Calculated properties

a freestanding HfO2 membrane with (001) faces and 6 cation layers, derived from the polar oIII polymorph (Pca2_1) (polar axis ∥ c, per 1×2 cell of 52 Å²: 2 OH⁻ on the positive face, 2 H⁺ on the negative face, 2 Sm-for-Hf substitutions, 1 O vacancy, with Sm in the surface cation layer at the positive end of the polarization) was studied in r²SCAN+rVV10 (remark: not checked against measurements; includes a lasting rearrangement of the host), where its solution energy (taking up bixbyite Sm2O3 and giving off monoclinic HfO2) equals -0.571 eV per Sm.